Crystal & Space group & System & Theory & Remark & Result & measured \\
\hline
Nb$_{3}$Te & Pm$\bar{3}$n & - & HSE & - & E$_{f}$ -0.32 eV per atom & - \\
platinum (Pt) & I4/mmm & (110) slab, 16.6 Å thin film & GGA-PBEsol & - & work function Φ 5.69 eV & Pt (Fm-3m): work function 5.5 eV (single crystal, (110) face) \\
V2ZnN & P63/mmc & (10-10) surface, 12.4 Å film & r²SCAN & - & work function Φ 4.11 eV & - \\
aluminium thiophosphate (AlPS$_{4}$) & C2/m & 2D slab, 3 layers thick & HLE16 & - & hole effective mass (harmonic mean over directions) 1.433 m_0 & - \\
ZnHg$_{2}$SeTe$_{2}$ & P3m1 & V$_\text{Hg}$ (q = 0) (next to 1 Se and 3 Te), 24-atom supercell, referenced to the pure elements & LDA & doubtful & defect formation energy 0.97 eV & - \\
(110)-oriented Zr$_{3}$HfCN$_{3}$ surface & P4mm & 6.9 Å thin film & r²SCAN & - & ⟨d$_{NN}$⟩ 2.222 Å; slab thickness between the outermost nuclei 4.827 Å; minimum atomic pair distance r$_{min}$ 2.150 Å & - \\
CdZn2Se3 & Cc & (010) surface, 18.4 Å film & mBEEF & - & CBM depth below vacuum 4.18 eV & - \\
(110)-oriented V$_{3}$C surface & Cmcm & 8.4 Å thin film & HISS & - & work function Φ 3.65 eV & - \\
AlZrMg & - & slab cut parallel to the (10$\bar{1}$0) plane, film thickness ~14 Å, plane indexed on the ordered lattice & HISS & doubtful: the average over energy may be far from the value at the Fermi level itself, and can even change the other way & mean density of states in a window of roughly ±0.2 eV centred on E$_{F}$ 0.636 states/eV per atom & - \\
Zr2Ta2AlC3 & P3m1 & B substituting for C (site 4 of 6), 1 in 24 & HSE & - & substitution energy 0.57 eV & - \\
Mo$_{2}$WO$_{8}$ & P$\bar{3}$m1 & 2D slab, 2 layers thick & r2SCAN+rVV10 & - & mean density of states in a window of roughly ±0.2 eV centred on E$_{F}$ 0.253 states/eV per atom & - \\
Al$_{9}$CuAgPt & P4mm & Al$_\text{Pt}$ (q = 0), 48-atom supercell, referenced to the pure elements & SevenNet-l3i5 (machine-learned potential) & - & defect formation energy 2.56 eV & - \\